Q: What does DFT-PBEsol give for the (100) surface of Mg3SnSe4 in I-42m (9.2 Å film)?
A: The workfunction is 5.1 eV.

Q: What does DFT-PBEsol give for the (11-20) surface of GaAlP2 in R-3m (9.6 Å film)?
A: The surface energy σ is 1.0 J/m^2.

Task: estimate the DFT-r2SCAN result for a neutral silver-site vacancy (VAg) in AgCu3 in No. 123 (32-atom cell, Cu-rich).
Answer: E_f 1.1 eV

Q: What does WC give for a neutral oxygen interstitial (O(i)) in KAgCO3 in No. 54 (24-atom cell)?
A: The theoretical largest spacing between adjacent energy levels near the Fermi level is 1.118 eV and the theoretical ε(lowest unoccupied) − ε(highest occupied) is 0.106 eV.

Task: estimate the DFT-PBEsol result for In substituting for Al in MnAl12 in Im-3 (1 in 24).
Answer: DOS near EF (about ±0.4 eV) 0.318 states/eV per atom

Task: estimate the DFT (LDA) result for TaNbSbO7F in No. 38 (remark: doubtful: the cell and its end members may not have kept one structure).
Answer: excess enthalpy over a mechanical mixture of Cmmm Nb2SbO7F and Cmmm Ta2SbO7F -0.510 meV atom⁻¹

Task: estimate the PBEsol+U result for Gd2Si2O7 in C2/m.
Answer: maximum spin magnetic moment on a single atom 6.847 μ_B

Task: estimate the DFT-r2SCAN result for the (110) surface of HoAuPb in F-43m (4.8 Å film).
Answer: theoretical band gap Eg 0.0 eV